Computed values

crystal; space group; system; method; remark; result
clean Ta(110) single-crystal surface; -; ordered monolayer of the phosphonic acid C12H27O3P (R-PO(OH)2 → RPO3* + H2, R = dodecyl), 4.35 × 10¹⁴ molecules/cm², 1 per cell; BEEF-vdW on rev-vdW-DF2 geometries; not checked against measurements; "ΔE_rxn per molecule (vs uncoated surface + gas, negative if favourable) -4.38 eV; work function of the unfunctionalized surface 5.01 eV"
free pair of neutral molybdenum and tungsten atoms; -; lowest electronic state found, unrestricted calculation; scalar-relativistic MP2; "less sure, as one determinant describes the pair poorly; unlike r2SCAN's"; "difference between the numbers of majority- and minority-spin electrons at 1.5 Å 2; difference between the numbers of majority- and minority-spin electrons at 2 Å 2"
beta-silicon nitride; -; titanium on the silicon site, charge -2, spin 1, about Cs symmetry, nucleus: Si with 4 N at 1.65 to 1.77 Å, 2.82 Å from the atom with the most spin; DD-PBE0 on HSE06 geometries; the isotropic part lacks core polarization; "A_iso(²⁹Si) -8.29 MHz; axial spin-dipolar term b of the ²⁹Si A-tensor (A∥ = a_iso + 2b) -0.54 MHz"
Br adsorbed on clean Ge(100)-p(2×2) with tilted dimers, 9.4 atoms/nm²; -; reaction 1/2 Br2(g) → Br(surface), in-plane supercell area: 1.28 nm2; rev-vdW-DF2//r2SCAN+rVV10; "r2SCAN+rVV10 missed its lab check on metals; a rebuilt layer, which a real surface needn't reach"; "average reaction energy from zero to this coverage -1.40 eV; average ΔE of reaction over the coverage range from 7.8 per nm² to the present coverage -0.96 eV"
NH3 adsorption on diamond(100)-(2 × 1) with both dimer atoms each bearing one H; -; intact molecule, surface coverage 0.99 nm^-2; ωB97M-V//r2SCAN+rVV10; not checked against measurements; adsorption energy, defined as E(adsorbate/surface) − E(surface) − E(free adsorbate) -0.15 eV
reaction Mo(C6H6)2* → Mo(cyclo[CCHCHCHCHCH])(C6H6)* + H* on Mo(111); -; -; harmonic transition-state theory on optB88-vdW//rev-vdW-DF2; the same calculation in rev-vdW-DF2 missed its lab check on barriers; "lg(k_fwd/s⁻¹) at 200 °C 8.7; lg(k_fwd/s⁻¹) at 300 °C 9.6; lg(k_fwd/s⁻¹) at 400 °C 10.2; lg(k_rev/s⁻¹) at 300 °C, site-normalised, unit coverages -24.8; log10 of the reactive uptake coefficient per gas-surface collision at T = 300 °C 0.0"
aqueous etch step in which HF and H3O⁺ together break the Si-O bond of the Ti-silicate cluster Si(OH)3-OTi(OH)3; -; 3 more waters included explicitly, 1 mol dm⁻³ etchant with its components already associated, proceeds associatively; ωB97M-V/SMD//B3LYP-D4; "this method missed its lab check; includes the metal's uptake of water; the metal may hold too few waters; forms with a further bridge, which can be much lower, were left out"; "Gibbs energy change ΔG for forming the prereaction complex from the separated reactants at 25 °C 9.9 kJ mol⁻¹; Gibbs free energy change at 25 °C from the separated reactants to transition state 1 (Si-F bond-forming step) 43.0 kJ mol⁻¹; G(first intermediate, adduct) − G(separated reactants) at 25 °C 16.4 kJ mol⁻¹; ΔG(separated reactants → TS2) at 25 °C (H transfer) 20.5 kJ mol⁻¹; Gibbs free energy of the second intermediate (adduct) relative to the separated reactants at 25 °C 8.8 kJ mol⁻¹; ΔG(TS3, H transfer) vs. separated reactants at 25 °C 37.0 kJ mol⁻¹"
B in place of one Si atom in the top plane of the Si-terminated PtSi(011) surface; -; axes b < a < c; RPBE on rescaled rev-vdW-DF2 geometries; the same calculation in rev-vdW-DF2 missed its lab check on pure metals; "E_form(B_Si) with respect to BH3(g) − 3/2 H2(g) and solid Si 0.27 eV; segregation energy E_seg with respect to the same type of site at a depth of 5.1 Å (negative if this site is favoured) -0.28 eV"
amorphous Ni50Zr50 with one added Al atom; -; starting positions at the largest voids, after relaxation, mean over sites; r2SCAN meta-GGA; "not checked against measurements; a learned potential made the glass"; "E_sol (ref. bulk Al) -0.66 eV; insertion energy at the transition state of the easiest hop, with respect to bulk Al 0.36 eV"
4H-SiC(0001) with bilayer-height steps and H termination away from the reaction site; -; "reaction SiH3CH3(g) → SiH2CH3* + H* (dissociative adsorption; SiH2CH3 goes to the C atom and H to the Si atom) at an atom of a step's edge and a top atom bonded to it (bare C and bare Si), 2.62 nm² simulation cell"; rev-vdW-DF2//r2SCAN+rVV10; r2SCAN+rVV10 missed its lab check on barriers; "activation energy from the adsorbed state 0.27 eV; apparent barrier referenced to separated reactants -0.33 eV; reverse barrier height E_b,rev 2.15 eV"
amorphous SiO2 with 4.1 OH per nm²; -; band of the O-H stretch of OH bonded to Si (one mode per cell) at the reacting site before the step O-H* + SiMe3(OEt) → O-SiMe3* + EtOH, 1.5 nm² cell; DFT (PBEsol); "not checked against measurements; one small patch, and a learned potential made the glass; rough, from few k-points"; in-plane infrared intensity I_x + I_y per cell 140 km/mol
the gas-phase reaction Mo(NtBu)2(StBu)2 + H2 → Mo(NtBu)2H(StBu) + tBuSH; -; -; ωB97M-V//PBE0-D3(BJ); not checked against measurements; "reaction enthalpy at 298 K 89.9 kJ mol⁻¹; reaction Gibbs free energy at 298 K and 1 bar 65 kJ mol⁻¹; reaction Gibbs free energy at 500 K and 1 bar 46 kJ mol⁻¹; reaction Gibbs free energy at 700 K and 1 bar 27 kJ mol⁻¹"
hexagonal lanthana; No. 164; fluorine on the oxygen site, 1a site, nearest neighbours 6 La + 6 O, d_avg = 2.94 Å; HSE06 hybrid DFT; "r2SCAN misplaces the host's 4f levels; a less sure level; may be too shallow; the host's gap may be too narrow; this method missed its lab check"; "(+/0) donor level above the valence band 4.89 eV; (+/0) donor level below the conduction band 0.39 eV"
breakdown of CCHCCHCC already adsorbed on ruthenium (10-15) into CCHCC* and CHC*; -; -; harmonic transition-state theory on rev-vdW-DF2; this method missed its lab check on barriers; "lg(k_fwd/s⁻¹) at 200 °C 4.1; lg(k_fwd/s⁻¹) at 300 °C 5.6; lg(k_fwd/s⁻¹) at 400 °C 6.8; lg(k_rev/s⁻¹) at 300 °C, site-normalised, unit coverages -0.2"
C2H6 adsorbed on a bare anatase TiO2(101) slab; -; intact molecule, surface coverage 0.86 nm^-2; ωB97M-V//r2SCAN+rVV10; -; adsorption energy, defined as E(adsorbate/surface) − E(surface) − E(free adsorbate) -0.36 eV
atomic H on the Al-terminated Al3Ta(110) surface; -; 1.4 H atoms/nm², most stable site; rev-vdW-DF2; -; "maximum atomic displacement d_max in the host 0.09 Å; elastic strain energy stored in the host lattice 0.06 eV"
[Ta(CH4N2O)(OH)5] in water; -; "octahedral, singlet, ligand bound by 1 carbonyl O; ligand, in any protonation state: urea"; B3LYP-D4/C-PCM with no outer waters; -; "bond length from Ta to the ligand's carbonyl O 2.200 Å; length of the shortest Ta–OH bond 1.948 Å; largest Ta–O(hydroxido) bond distance 2.021 Å"
Σ59 (7-13)[11-2] symmetric tilt grain boundary in CsCl-type IrAl; -; -; PBEsol + SOC + Landauer transport; "the same calculation in r2SCAN missed its lab check on pure metals' clean boundaries; may not be converged"; "resistance–area product (RA) 7.82 fΩ m²; mean electron reflection probability 70.9 %; specific Landauer conductance (per unit area) 0.09068 ×10¹⁵ S/m²"
clean NiSi(010) surface (indexed in Pnma with b as the shortest axis); -; "surface Ni atom (bonded to H and 4 Si, and to Si of the adsorbate; 0.1 Å above the adsorbate-free surface's top heavy atom) beside reacted SiH3 (split into SiH2 (on Ni and Si) and H (on Si)), coverage 0.89 × 10¹⁴ cm⁻²"; r2SCAN on r2SCAN+rVV10 geometries; "the thin slab distorts; the surface is metastable, as it has a lower form; other products may be lower"; "Q_Bader of Ni (ground state) -0.37 e; atoms-in-molecules (AIM) charge on Ni with the core vacancy present and its charge counted 0.00 e"
cubic cobalt disilicide (CoSi2); No. 225; cubic fluorite, shear plane (111), shear direction [-1-12], all other σ_ij = 0; RPBE; "not checked against measurements; in r2SCAN an instability sets in before the peak"; critical engineering shear strain at the stress peak 38.5 %
second intermediate in the aqueous cleavage of the Si-Si bond of Si(OSiH3)(SiH3)2-SiH3 (a cluster model of silicon under its native oxide) by water; -; "3 further explicit waters, in pure water, associative path; at this point: with the bond broken and a new group on the center"; ωB97M-V/SMD//B3LYP-D4; -; "charge of the central Si in Knizia's intrinsic atomic orbital scheme 1.01 e; intrinsic atomic orbital (IAO) charge of the departing silicon -0.22 e"
a-GaZnO (Ga:Zn = 5:1); -; "O atom (bonded to 3 Ga; 2.69 Å from the defect) at an O vacancy holding one H (charge +1; as H on metal; the missing O was bonded to 2 Ga and 2 Zn; nearest metals Ga at 1.9 Å, Zn at 2.0 Å, Zn at 2.3 Å, Ga at 2.4 Å and Ga at 3.2 Å)"; LAK on r2SCAN geometries; "such values missed their lab check; a learned potential made the glass"; nuclear quadrupole coupling constant C_Q of ¹⁷O 5.97 MHz
aniline adsorbed on TiN(111), with a full layer of O in the places of the next N, and H on one O in three; -; intact molecule, surface coverage 1.08 nm^-2; r2SCAN+rVV10; an idealized termination; "adsorbate charge state from Bader charge analysis (net charge, electron gain negative) 0.10 e; Φ(with adsorbate) − Φ(without adsorbate) -0.62 eV"
Ge_In with added H near the a-HfO2/a-In3GaZn2O8 interface; -; at a depth of 3.3 Å in amorphous In3GaZn2O8 from interface 1; HISS; "one site in one model; its depth differs with its charge; not checked against measurements"; "energy released on binding a free H atom, with the Fermi level at the valence-band maximum of amorphous In3GaZn2O8 5.25 eV; binding energy of H relative to a free H atom (positive if bound), Fermi level at midgap of amorphous In3GaZn2O8 3.65 eV"
C6H6/TiSi(210) adsorption system (Si-terminated surface, crystal axes chosen so that b < c < a); -; -; optB88-vdW//rev-vdW-DF2; the same calculation in rev-vdW-DF2 missed its lab check; "energy of adsorption (negative = exothermic) -0.73 eV; formation energy ΔE_f with respect to gaseous CH4 and H2 5.55 eV"
amorphous InGaZnO4 (a-InGaZnO4); -; "In atom (bonded to 6 O; 3.43 Å from the defect) at interstitial H (charge +1; as a hydroxyl; nearest metals Ga at 2.3 Å, Zn at 2.6 Å, In at 2.8 Å, In at 2.9 Å and In at 3.0 Å)"; r2SCAN meta-GGA; "such values missed their lab check, which had only other elements; a learned potential made the glass; includes a lasting rearrangement of the glass"; "¹¹⁵In quadrupole coupling C_Q (eQV_zz/h) 134 MHz; asymmetry parameter of the nuclear quadrupole interaction 0.73"
gaseous ZrI(NMe2)3; -; -; PBE0-D3(BJ); -; "central-atom-to-ligand Zr-I distance 2.801 Å; central-atom-to-ligand Zr-N distance 2.016 Å; intrinsic atomic orbital partial charge on the central zirconium 1.24 e; Bader charge of the central Zr atom 2.29 e"
adsorbed SiI2OH on Si-terminated tetragonal WSi2(112); -; -; optB88-vdW//rev-vdW-DF2; "the same calculation in rev-vdW-DF2 missed its lab check; some starts fell apart, so it may be short-lived"; formation energy relative to H2O(g), SiH4(g), HI(g) and H2(g) -3.69 eV
SiH2(NMe2)2 adsorbed on fluorinated α-Al2O3(0001), with 15.3 bridging F per nm²; -; intact molecule, surface coverage 0.73 nm^-2; r2SCAN+rVV10; -; "adsorbate charge state from Bader charge analysis (net charge, electron gain negative) 0.04 e; adsorption-induced vacuum level shift -0.33 eV"
[Fe(NH3)5(H2O)]³⁺ dissolved in water; -; octahedral, spin multiplicity 2; B3LYP-D4/C-PCM with no outer waters; -; largest harmonic wavenumber 3799 cm-1
O-vacancy defect near the interface of an amorphous Al2O3 film on amorphous InGaZn4O7; -; interface 2, depth 3.9 Å into a-Al2O3, 4 aluminum neighbors; HSE06 hybrid DFT; "one site in one model; shallow levels aren't counted; a nearby site is lower; a lower state of another sort isn't counted; a lower structure may be missing"; lowest-formation-energy charge state across the whole amorphous InGaZn4O7 band gap 2 e
reaction [RuCl2(CO)3]2(g) + 13 SiH2Cl2(g) → Ru2Si3(s) + 10 SiHCl3(g) + 6 CO(g) + 8 H2(g); -; -; rev-vdW-DF2; this method missed its lab check, putting depositions too far uphill; "reaction energy without zero-point or thermal corrections -0.79 eV; Δ_rG at 200 °C, p_i = 1 bar for every gas -7.03 eV; Δ_rG at 300 °C, p_i = 1 bar for every gas -8.18 eV; Δ_rG at 400 °C, p_i = 1 bar for every gas -9.34 eV"